First-principles data

Cu5PdP2As2 in Fmm2 was studied in DFT-PBEsol, where its electronic DOS in a window of about ±0.4 eV centered on the Fermi energy equals 0.521 states/eV per atom and its excess enthalpy over a mechanical mixture of Pmm2 Cu3PAs and Pmm2 Pd3PAs equals 22.59 meV atom⁻¹.

A neutral tin-on-gold antisite defect (next to 9 Au and 3 Sn) in SnAu5 in R32 (calculated in a cell of 24 atoms) was studied in DFT-r2SCAN (remark: doubtful), where its electronic DOS in a window of about ±0.4 eV centered on the Fermi energy equals 0.280 states/eV per atom.

spinel nickel cobalt sulphide was studied in LAK, where its electronic DOS in a window of about ±0.4 eV centered on the Fermi energy equals 0.550 states/eV per atom.

Si substituting for Ge in Ta6SnGe in Pm-3 (1 in 4) was studied in DFT-PBEsol (remark: doubtful), where its electronic DOS in a window of about ±0.4 eV centered on the Fermi energy equals 0.883 states/eV per atom.

Within GFN1-xTB (tight binding), ordered Sn0.1Ge0.7Si0.2 in R3m is found to have an electronic DOS in a window of about ±0.4 eV centered on the Fermi energy of 0.081 states/eV per atom.

Zn2PdPt in Pmmm was studied in DFT (LDA), where its electronic DOS in a window of about ±0.4 eV centered on the Fermi energy equals 0.208 states/eV per atom.

Within revPBE, WTiK2O6 in Amm2 (remark: doubtful: the average over energy may be far from the value at the Fermi level itself, and can even change the other way) is found to have an electronic DOS in a window of about ±0.4 eV centered on the Fermi energy of 0.043 states/eV per atom.

Within DFT-PBE, NbTiSr2O6 in P4/mmm is found to have an electronic DOS in a window of about ±0.4 eV centered on the Fermi energy of 0.204 states/eV per atom.